{"formula": "PtCo4Ti", "sg": "No. 216", "xc": "r2SCAN+SOC", "remark": "doubtful", "density of states within about 0.2 eV of the Fermi level [states/eV per atom]": 1.140, "largest spin moment on one atom [μB]": 1.820, "largest orbital moment on one atom, in size [μB]": 0.105}
{"formula": "AlIn2LiCl6", "sg": "No. 225", "xc": "r2SCAN meta-GGA", "mean electron mass [m_e]": 0.40}
{"formula": "Zr2Ru3In", "sg": "P4/mmm", "xc": "r2SCAN+rVV10", "calculated band gap [eV]": 0.0}
{"formula": "GaAuTe2", "sg": "No. 122", "xc": "GGA-PBEsol", "volume [Å³/atom]": 30}
{"formula": "PbSn2Au3", "sg": "No. 155", "xc": "PET-OMat-S (machine-learned potential)", "shear modulus (Hill average) [GPa]": 12.16, "Young's modulus (Hill average) [GPa]": 34.40, "elastic constant C11 [GPa]": 76.38, "elastic constant C12 [GPa]": 62.74, "elastic constant C13 [GPa]": 55.22, "elastic constant C33 [GPa]": 109.3}
{"formula": "VWTe4", "sg": "No. 160", "xc": "DFT-LDA", "remark": "doubtful: it includes the strain energy of another functional's geometry", "energy of formation [eV/atom]": -0.1}
{"formula": "AlGaIn2P4", "sg": "No. 8", "xc": "r2SCAN meta-GGA", "volume [Å³/atom]": 23}
{"formula": "In7N2P4As", "sg": "No. 160", "case": "-0.75% uniaxial strain along [11-20]", "xc": "r2SCAN meta-GGA", "remark": "without LO-TO splitting", "top optical phonon [cm-1]": 516}
{"formula": "SnCuPd2", "sg": "No. 139", "case": "-3% biaxial strain in the (010) plane", "xc": "GGA-PBEsol", "volume [Å³/atom]": 15}
{"formula": "Na2KCsTe2", "sg": "No. 99", "xc": "GGA-PBEsol", "lowest optical phonon at the zone centre (negative if imaginary) [cm⁻¹]": 50.30, "mean electronic relative permittivity": 4.429, "long-wavelength refractive index (mean over directions)": 2.105}
{"formula": "ZrHf2SSe5", "sg": "No. 156", "case": "on the lattice of Hf2TiSSe5", "xc": "r2SCAN+D3(BJ)", "mean distance to the nearest neighbour [Å]": 2.629, "mean distance from the Zr site to its 6 nearest neighbours [Å]": 2.663}
{"formula": "L10 IrV", "sg": "No. 123", "case": "-0.5% biaxial strain in the (100) plane", "xc": "HSE06 hybrid DFT", "lowest optical phonon at the zone centre (negative if imaginary) [cm⁻¹]": 178.5}